DFT results

Task: estimate the DFT (PBEsol) result for NiCu2Ru (P4/mmm) (remark: doubtful).
Answer: average Fermi velocity 2.114 10⁵ m/s